An In atom (bonded to 5 O at 2.05 to 2.32 Å) in non-crystalline InGaZnO4 (quenched, defect-free, sample ID 4) was studied in LAK on r2SCAN geometries (remark: such values missed their lab check, which had only other elements; a learned potential made the glass), where its nuclear quadrupole interaction constant C_Q(¹¹⁵In) equals 384 MHz.
Within HSE06 on r2SCAN geometries, an In atom (bonded to 5 O at 2.04 to 2.35 Å) in amorphous In2O3 (defect-free, quenched sample 1) (remark: such values missed their lab check, which had only other elements; a learned potential made the glass) is found to have a nuclear quadrupole interaction constant C_Q(¹¹⁵In) of 323 MHz.